Formula, Space group, Functional, Degree of elongation of the equilibrium particle shape, Equilibrium crystal shape (ECS) flatness, Fraction of the Wulff shape covered by the predominant {hkl} family [%], ⟨γ⟩_Wulff [J m-2], ΔEf (5 nm particle) [eV/atom], Wulff shape sphericity Ψ
Zr-Ir compound ZrIr, #63, r2SCAN, 1.07, 1.04, 34, 1.905, -0.696, 0.94